DFT results

1. monoclinic zirconium dioxide, Cl-F pair (Cl_O–F_O), charge -1, spin 1/2, on the O site with 3 Zr at a mean 2.09 Å and the O site with 3 Zr at a mean 2.09 Å, about C1 symmetry, nucleus: Zr with 6 O at 2.09 to 2.37 Å and 1 Cl at 2.49 Å, with the most spin: HSE (remark: hardly checked against measurements for such a metal; this charge is never the stable one; much of the isotropic part may be the PAW potential's error; the isotropic part is numerically unsure by about 3 MHz; the orbital term is left out, and may be large; the isotropic part lacks core polarization) ⁹¹Zr hyperfine interaction tensor eigenvalue closest to zero 29.8 MHz, zirconium-91 principal hyperfine coupling (intermediate in magnitude) 56.2 MHz, ⁹¹Zr hyperfine interaction tensor eigenvalue of greatest magnitude 71.2 MHz